formula; system; theory; remark; result
α-cristobalite SiO2(101) with 4.9 single silanols per nm²; "O atom (in H5O3Si2; bonded to H and O; accepting an H bond from O, donating an H bond to O) of the adsorbed product of the step O-SiH2(SiH3)* + O3 → O-SiH(SiH3)(OOOH)* (earlier: Si3H8 binds at O-H and loses SiH3 as SiH4), coverage 0.61 per nm²"; r2SCAN ΔSCF on r2SCAN+rVV10 geometries; "not checked against measurements; the product may have lower forms"; initial-state O 1s CLS vs O bonded to O in O3(g) -0.98 eV
clean hexagonal La2O3(0001); "surface O atom (bonded to N of the adsorbate; 2.7 Å above the adsorbate-free surface's top heavy atom) beside reacted NF3 (split into NO (with O from the slab, on La and O) and 3 × F (on La)), coverage 0.83 per nm²"; r2SCAN ΔSCF on r2SCAN+rVV10 geometries; "its lab check passed, but had no case like this; the substrate's O line converged slowly; other products may be lower"; ΔBE_initial(O 1s) vs. substrate peak 3.50 eV